Computed values

| compound | space group | system | functional | remark | result |
|---|---|---|---|---|---|
| Mn4Ir7Ge6 | Im-3m, #229 | - | PBEsol+DMFT | not the ground state | largest lasting moment of a d shell in the paramagnet 3.830 μB; largest instantaneous moment of a d shell 3.944 μB |
| La2AuCu2 | P4/mbm, #127 | neutral interstitial copper, 30-atom cell, from the pure elements | r2SCAN meta-GGA | - | formation energy 0.6 eV |
| ScAlGe | - | (100)-cut slab, about 8 Å thick (on the ordered crystal's own axes), with Tl for the outermost Al | HSE06 hybrid DFT | - | density of states within about 0.2 eV of the Fermi level 0.374 states/eV per atom |
| IrAl3 | P6_3/mmc, #194 | arsenic atom occupying an iridium lattice site, 12.5% As | DFT-LDA | - | density of states within about 0.4 eV of the Fermi level 0.250 states/eV per atom |
| Y2Co2In | P4/mbm | - | GGA-PBEsol | - | formation energy -0.3 eV per atom |
| Sn3Si3CGe5 | Cm | neutral Ge vacancy (site 2 of 5), 36-atom cell | r2SCAN meta-GGA | - | mean outward shift of the defect site's first shell of neighbours -0.066 Å; largest shift of a host atom 0.451 Å |
| Zr3VC2 | P63/mmc | neutral C vacancy, 36-atom cell, from the pure elements | GGA-PBEsol | not the ground state; doubtful: the cells may differ in a second way, such as a distortion that only some of them made, so their differences needn't come from the stated change | formation energy 1.4 eV |
| K2NaTlI4 | P2/m | Te substituting for I (next to 3 K, 2 Na and 1 Tl), 1 in 16 | GGA-PBEsol | - | net spin moment of the cell 1 μB; largest spin moment on one atom 0.340 μB |
| Rb2LiCrI6 | - | (10-10)-cut slab, about 14 Å thick (on the ordered crystal's own axes), with Cl for the outermost I | HSE03 | - | ionization potential 5.6 eV |
| 2H-TaS2 | P6_3/mmc, #194 | - | DFT-LDA | - | density of states within about 0.4 eV of the Fermi level 0.646 states/eV per atom |
| TaW4Al6 | Amm2, #38 | - | r2SCAN meta-GGA | doubtful: the cell and its end members may not have kept one structure | energy of mixing from Ta5Al6 and W5Al6 in the Cmmm structure -2.286 meV/atom |
| Fe3Pt2Pd2Ni3 | P4mm | - | GGA-PBEsol | - | density of states within about 0.4 eV of the Fermi level 1.061 states/eV per atom; spin polarisation near the Fermi level -45.60 %; largest spin moment on one atom 2.961 μB |